First-principles data

Calculations on Ni3Zn3Ga2 (space group Pmmm, no. 47) with LDA (remark: doubtful: it includes the strain energy of another functional's geometry) yield a formation enthalpy of -0.26 eV/atom.
Calculations on FePt6Pd (space group Pmm2, no. 25) with r²SCAN (remark: doubtful: it includes the strain energy of another functional's geometry) yield a formation enthalpy of -0.08 eV/atom.
With PET-OMat-S (machine-learned potential), we obtain for W2MoSi2 (space group P4/mbm, no. 127) a formation enthalpy of -0.05 eV/atom.
With LDA, we obtain for Cu4ZrSnTe6 (space group Cm) (remark: doubtful: it includes the strain energy of another functional's geometry) a formation enthalpy of -0.13 eV/atom.
Calculations on α-NaHg with r²SCAN yield a formation enthalpy of -0.27 eV/atom. When it is measured, the formation enthalpy is -42.6 kJ/mol (298 K).
Calculations on Ni4Ag5 (space group I4/mmm, no. 139) with MACE-MPA-0 (machine-learned potential) yield a formation enthalpy of 0.21 eV/atom.
With LDA, we obtain for CsMnOsO6 (space group P-31m, no. 162) (remark: doubtful: it includes the strain energy of another functional's geometry) a formation enthalpy of -1.70 eV/atom.
Calculations on ScCo2Sn (space group Pm-3m, no. 221) with SOGGA (remark: doubtful: it includes the strain energy of another functional's geometry) yield a formation enthalpy of -0.32 eV/atom.
Calculations on RbVBr3 (space group P63/mmc, no. 194) with PET-OMat-S (machine-learned potential) yield a formation enthalpy of -1.35 eV/atom.
With HSE06, we obtain for V4C2SnGe (space group P-6m2, no. 187) a formation enthalpy of -0.50 eV/atom.
Calculations on Co6PdRu (space group Pmm2, no. 25) with PBEsol yield a formation enthalpy of 0.14 eV/atom.
Calculations on CrAg5 (space group Cmmm, no. 65) with MACE-MPA-0 (machine-learned potential) yield a formation enthalpy of 0.17 eV/atom.
Calculations on Cd2Ge2Sb3P (space group C2, no. 5) with PBEsol yield a formation enthalpy of 0.04 eV/atom.
Calculations on Mg2HgS2Te (space group Imm2, no. 44) with vdW-DF (remark: doubtful: it includes the strain energy of another functional's geometry) yield a formation enthalpy of -1.00 eV/atom.
Calculations on Cd2AuGaSe4 (space group I-42m, no. 121) with PBEsol yield a formation enthalpy of -0.43 eV/atom.
Calculations on Pb2SrCaTe4 (space group P2/m) with HSE06 yield a formation enthalpy of -1.15 eV/atom.